First-principles data

ordered Ga₀.₂Al₀.₈P₀.₂Sb₀.₈ (space group Imm2, No. 44), (100) face, d_slab = 4.3 Å
functional: WC
calculated band gap: 1.6 eV